Simulation summary

Compound  Functional  Remark  Result  experimental value
tetragonal Mo2N(001) on top of monoclinic XeF3(11-1)  r2SCAN+rVV10 with HSE06 band edges  this method failed a lab check: a barrier's change between two metals on one substrate  φ_Bn 2.36 eV; φ_Bp 1.87 eV  -
Pm-3m ScAl3(111) on Fm-3m RbH(100)  r2SCAN+rVV10 with HSE06 band edges  this method failed a lab check: a barrier's change between two metals on one substrate  φ_Bn 0.88 eV; φ_Bp 3.03 eV  -
ZrVSi on a CdSe(0001) substrate  r2SCAN with HSE06 band edges  this method failed its lab check  φ_Bn -0.75 eV; φ_Bp 2.16 eV  -
Ag(001) on Li3PO4(110) (lithiophosphate type)  r2SCAN+rVV10 with HSE06 band edges  -  φ_Bn 4.61 eV  -
CaSi on a Si(100) substrate, with P segregation  r2SCAN with HSE06 band edges  this method failed its lab check  φ_Bn 0.26 eV; φ_Bp 0.86 eV  -
rhombohedral Sb(0001) on top of rhombohedral InGaZnO4(11-20)  r2SCAN+rVV10 with HSE06 band edges  this method failed a lab check: a barrier's change between two metals on one substrate  φ_Bn 0.59 eV; φ_Bp 2.40 eV  -
RhAs on GaN(10-10)  r2SCAN with HSE06 band edges  this method failed its lab check  φ_Bn 1.25 eV; φ_Bp 1.90 eV  -
Tm on CdZnTe2(110)  r2SCAN with HSE06 band edges  this method failed a lab check: a barrier's change between two contacts on one III–V crystal; this method failed a lab check: a barrier's change between two nitrides or other such compounds on Si or Ge; 4f levels left out  φ_Bn -0.13 eV; φ_Bp 1.60 eV  -
1L MoSSe (S side down)/Nb2CS2 interface  r2SCAN+rVV10 with HSE06 band edges  this method failed a lab check: a barrier's change between two contacts, against spectra  φ_Bn 1.155 eV; φ_Bp 0.792 eV  -
tetragonal TaRu(101) on top of orthorhombic Bi2MoO6(110)  r2SCAN+rVV10 with HSE06 band edges  this method failed a lab check: a barrier's change between two metals on one substrate  φ_Bn 0.10 eV; φ_Bp 2.94 eV  -
ScP on a Ge(100) substrate  r2SCAN with HSE06 band edges  this method failed its lab check  φ_Bn 0.55 eV; φ_Bp 0.10 eV  -
cubic Mo3Ge(110) on top of tetragonal AlInP2(100) [zincblende (110)]  r2SCAN+rVV10 with HSE06 band edges  this method failed a lab check: a barrier's change between two metals on one substrate  φ_Bn 1.02 eV; φ_Bp 1.17 eV  -
hexagonal Ru(0001) on top of rhombohedral InGaZnO4(11-20)  r2SCAN+rVV10 with HSE06 band edges  this method failed a lab check: a barrier's change between two metals on one substrate  φ_Bn 0.16 eV; φ_Bp 2.82 eV  -
NaCl-type ThSe(100) on top of hexagonal Si3N4(10-10)  r2SCAN+rVV10 with HSE06 band edges  this method failed a lab check: a barrier's change between two metals on one substrate  φ_Bn 3.10 eV; φ_Bp 2.69 eV  -
amorphous Tm0.7Al0.3O0.91N0.39 deposited on Si  r2SCAN with hybrid band edges  a learned potential made the glass; this method failed its lab check; 4f levels left out  conduction band offset E_c(Tm0.7Al0.3O0.91N0.39) − E_c(Si) 1.471 eV; valence band offset E_v(Si) − E_v(Tm0.7Al0.3O0.91N0.39) 1.612 eV  -
ScRh on a F-terminated diamond(100) substrate  r2SCAN with HSE06 band edges  this method failed its lab check  φ_Bn 0.37 eV; φ_Bp 4.93 eV  -
Cr3Ge on a BP(110) substrate  r2SCAN with HSE06 band edges  this method failed its lab check  φ_Bn 1.49 eV; φ_Bp 0.46 eV  -
Fm-3m Ag(100) on P42/mnm SnO2(110)  r2SCAN+rVV10 with HSE06 band edges  this method failed a lab check: a barrier's change between two metals on one substrate  φ_Bn -0.23 eV; φ_Bp 3.08 eV  Ag on SnO2: Schottky barrier for electrons = 0.65 eV (298 K, photoresponse)
hexagonal MnSb(10-10) on top of cubic Li2AgSb(110)  r2SCAN+rVV10 with HSE06 band edges  this method failed a lab check: a barrier's change between two metals on one substrate  φ_Bn 1.01 eV; φ_Bp -0.35 eV  -
Im-3m Ta(110) on Ia-3 Dy2O3(110)  r2SCAN+rVV10 with HSE06 band edges  this method failed a lab check: a barrier's change between two metals on one substrate; 4f levels left out  φ_Bn 1.16 eV; φ_Bp 4.34 eV  -
PtSi on a Si(111) substrate, with Au segregation  r2SCAN with HSE06 band edges  this method failed its lab check  φ_Bn 0.70 eV; φ_Bp 0.42 eV  -
oP10-CrB4(001) on top of λ-NdBO3(011)  r2SCAN+rVV10 with HSE06 band edges  this method failed a lab check: a barrier's change between two metals on one substrate; 4f levels left out  φ_Bn 3.67 eV; φ_Bp 2.75 eV  -
Cu(111) on SiO2(0001) (quartz structure)  r2SCAN+rVV10 with HSE06 band edges  -  φ_Bn 2.49 eV  Cu on SiO2 (amorphous): Schottky barrier for electrons = 3.8 eV (film, SiO2 electron affinity taken as 0.9 eV, C-V)
cubic Co2MnSi(110) on top of orthorhombic Sb2Se3(100)  r2SCAN+rVV10 with HSE06 band edges  this method failed a lab check: a barrier's change between two metals on one substrate  φ_Bn 0.36 eV; φ_Bp 0.98 eV  -